First-principles data

According to DFT-HSE06, InZnRhIr (P-43m) has an E_f of -0.4 eV atom⁻¹.

At the DFT-r2SCAN level, Co6Ru (R-3) shows an E_f of 0.0 eV atom⁻¹.

At the DFT-HSE06 level, Ta2SrO6 (C2/m) shows an E_f of -3.1 eV atom⁻¹.

At the DFT-PBEsol level, Ga3InZn4Zr8 (Immm) shows an E_f of -0.4 eV atom⁻¹.